Simulation summary

Crystal & Symmetry & Functional & E$_{form}$ [eV atom⁻¹] & lab value \\
\hline
potassium hexabromotitanate (K$_2$TiBr$_6$) & No. 225 & r²SCAN+rVV10 & -1.66 & K2TiBr6 (phase not stated): formation enthalpy -1493 kJ/mol, or -1.719 eV/atom \\
cubic AlFeLiSi & F-43m & r2SCAN & -0.14 & - \\
NaLi3I4 & Pmn21 & r2SCAN & -1.39 & - \\
triclinic AlKSi$_{2}$O$_{6}$ & P1 & r2SCAN & -2.99 & AlKSi2O6 (leucite, I41/a): formation enthalpy -721.7 kcal/mol, or -3.13 eV/atom (298 K) \\
tetragonal NbBa$_{2}$O$_{4}$ & I4/mmm & PBEsol & -2.86 & - \\
NbOsSb & F-43m & r2SCAN & -0.39 & - \\
monoclinic Zr$_{3}$Ba$_{8}$O$_{14}$ & P2/c & r2SCAN & -3.25 & - \\
hexagonal TiMgB$_{4}$ & P6/mmm & r2SCAN & -0.64 & - \\